Simulation summary

r2SCAN+rVV10 predicts that InZnTe (Pm, no. 6) has a volume per atom of 28 Å³/atom.